Simulation summary

Lu3GdO6 in Ibca by hybrid DFT (HSE06) -> calculated least direct gap 5.15 eV, calculated band gap with spin-orbit coupling 5.03 eV